amorphous Y70Al11Zr10Hf9 oxynitride with 12% N by r2SCAN+rVV10 (remark: a learned potential made the glass; this method failed its lab check; its conductivities tend to be low) => κAF at 600 K 1.00 W/mK
amorphous Sn71Mg29 oxide by r2SCAN+rVV10 (remark: a learned potential made the glass) => mass per unit volume 5.875 g cm⁻³, Young's modulus of elasticity 134.758 GPa, mean cationic coordination number ⟨CN⟩ 5.650, average bond length 2.063 angstrom, ΔEf -2.015 eV per atom
amorphous Bi2O3-doped TiO2 (9.3 mol% Bi2O3) by r2SCAN+rVV10 (remark: a learned potential made the glass) => harmonic specific heat at 500 K 0.606 J/g·K, harmonic specific heat at 600 K 0.628 J/g·K
amorphous Al2O3-doped TiO2 (21.2 mol% Al2O3) by r2SCAN+rVV10 (remark: a learned potential made the glass) => harmonic specific heat at 100 K 0.231 J/g·K, harmonic specific heat at 150 K 0.390 J/g·K, harmonic specific heat at 200 K 0.523 J/g·K, harmonic specific heat at 250 K 0.626 J/g·K, harmonic specific heat at room temperature 0.705 J/g·K, harmonic specific heat at 400 K 0.809 J/g·K
amorphous Sn0.56Ga0.23In0.21O1.78 by r2SCAN+rVV10 (remark: a learned potential made the glass) => harmonic specific heat at 100 K 0.163 J/g·K, harmonic specific heat at 150 K 0.244 J/g·K, harmonic specific heat at 200 K 0.306 J/g·K, harmonic specific heat at 250 K 0.353 J/g·K, harmonic specific heat at room temperature 0.388 J/g·K, harmonic specific heat at 400 K 0.433 J/g·K
amorphous Fe85P15 by DFT-r2SCAN (remark: a learned potential made the glass) => harmonic specific heat at 500 K 0.463 J/g·K, harmonic specific heat at 600 K 0.468 J/g·K
amorphous BaO-doped HfO2 (15 mol% BaO) by r2SCAN+rVV10 (remark: a learned potential made the glass; this method failed its lab check; its conductivities tend to be low) => κAF at 100 K 0.368 W/mK, κAF at 150 K 0.494 W/mK, κAF at 200 K 0.591 W/mK, κAF at 250 K 0.660 W/mK, κAF at 400 K 0.772 W/mK, κAF at 500 K 0.806 W/mK
amorphous Zr84Ti11Hf5 oxide by r2SCAN with HSE06's shift (remark: a learned potential made the glass) => calculated Tauc gap 4.477 eV, refractive index at 633 nm 2.201
amorphous Si63B25Zn12 oxide by r2SCAN+rVV10 (remark: a learned potential made the glass; the cells have voids) => average Born dynamical charge of boron 2.25 e, average Born dynamical charge of oxygen -1.61 e, average Born dynamical charge of silicon 3.23 e, average Born dynamical charge of zinc 1.86 e
amorphous Ge38Se37Sb25 by r2SCAN+rVV10 (remark: a learned potential made the glass) => harmonic specific heat at 500 K 0.281 J/g·K, harmonic specific heat at 600 K 0.283 J/g·K
amorphous Al2O3/P2O5-doped SiO2 (5.5 mol% Al2O3 and 4.4 mol% P2O5) by r2SCAN+rVV10 (remark: a learned potential made the glass) => harmonic specific heat at 100 K 0.259 J/g·K, harmonic specific heat at 150 K 0.410 J/g·K, harmonic specific heat at 200 K 0.538 J/g·K, harmonic specific heat at 250 K 0.645 J/g·K, harmonic specific heat at room temperature 0.736 J/g·K, harmonic specific heat at 400 K 0.875 J/g·K
amorphous HfO2-Y2O3-Al2O3 (21.5 mol% Y2O3 and 17.4 mol% Al2O3, balance HfO2) by r2SCAN+rVV10 (remark: a learned potential made the glass) => mass per unit volume 6.800 g cm⁻³, Young's modulus of elasticity 134.541 GPa, mean cationic coordination number ⟨CN⟩ 5.959, average bond length 2.117 angstrom, ΔEf -3.657 eV per atom